Calculated properties

PtNiSi [F-43m]
functional: PBEsol
remark: without LO-TO splitting
top optical phonon: 375 cm⁻¹

Cu₃In₂AlO₆ [C2/m], neutral In monovacancy (V_{In}), 36-site supercell
functional: PBEsol
mean outward shift of the defect site's first shell of neighbours: 0.162 Å
largest shift of a host atom: 0.261 Å

Sr₃AsCl₃ [Pm3̄m], neutral H at an interstitial site (Hᵢ), 28-site supercell
functional: HSE06
remark: doubtful
computed widest gap near the Fermi level: 1.025 eV

InTaS₂Se₂ [Pm]
functional: PET-OMAD-S+D3(BJ) (machine-learned potential)
volume: 21.2 Å³ per atom